Calculated properties

Crystal, Symmetry, Case, Method, Result
rhombohedral Pb₃CdSe₂Te₂, R3m, -, DFT-PBEsol, lattice parameter along the a axis 4.362 angstrom; c-axis length 42.47 angstrom; density 8.166 g/cm^3; mean nearest-neighbour (NN) spacing 3.026 angstrom; shortest Se–neighbor distance in the first coordination shell 2.902 angstrom; longest Se bond length in the first coordination shell 3.067 angstrom
tetragonal CrVCN, P4/mmm, -, DFT-PBEsol, lowest optical-branch frequency at the BZ center (negative for an imaginary mode) 118.5 1/cm
monoclinic Zr₂TiTaSi₈, P2, -, MACE-MPA-0 (machine-learned potential), modulus of rigidity (Hill average) 99.30 GPa; VRH Young's modulus 247.7 GPa
hexagonal NaSrP, P6̄2m, -0.5% biaxial strain parallel to (0001), GLLB-SC, theoretical energy band gap 3.09 eV
monoclinic Ti₃PtSi₄, Pm, -, MACE-MPA-0 (machine-learned potential), lowest optical-branch frequency at the BZ center (negative for an imaginary mode) 69.38 1/cm
trigonal AuNi₃In₄, P3m1, at the lattice parameters of AuPd₃In₄, DFT-PBEsol, mean nearest-neighbour (NN) spacing 2.655 angstrom; average nearest-neighbor distance at the 6-coordinate Ni site 2.594 angstrom
hexagonal Hf₃Si₃N₈, P6̄, -, hybrid DFT (HSE06), "theoretical direct gap E_g,dir 3.451 eV"
rhombohedral HfTi₃O₈, R3̄m, -, DFT-PBEsol, electron effective mass m* 0.91 mₑ